reaction Ru(Me-amd)2(CO)2* → Ru(CH3NC(CH3)NCH2)(Me-amd)(CO)2* + H* on Ru(0001) precovered with 1.9 Me-amd per nm², 1.59 nm² cell, Me-amd: N,N'-dimethylacetamidinate by RPBE//rev-vdW-DF2 (remark: the clean surface was searched harder than the layer) -> energy of the transition state less that on the clean surface, both relative to the gas 2.59 eV
*MoCl5 → *MoCl4 + *Cl on Mo(321) predosed with hydrogen to 10.8 atoms nm⁻², A = 1.11 nm² by r2SCAN+rVV10//rev-vdW-DF2 (remark: the same calculation in rev-vdW-DF2 missed its lab check on clean surfaces' barriers; the saddle has no imaginary mode on a rigid slab; the layer rearranges into a higher form than its reference, and a lower one may exist; the clean surface was searched harder than the layer; the clean surface's value is doubtful; further bonds break past the saddle) -> energy of the transition state less that on the clean surface, both relative to the gas 2.05 eV
the reaction Ir(EtCp)(CO)2* → Ir(EtCp)(CO)* + CO* on Ir(111) precovered with 1.9 (EtCp) per nm², 1.61 nm² cell by r2SCAN+rVV10//rev-vdW-DF2 (remark: the same calculation in rev-vdW-DF2 missed its lab check on clean surfaces' barriers; it binds differently on the clean surface) -> energy of the transition state less that on the clean surface, both relative to the gas 0.85 eV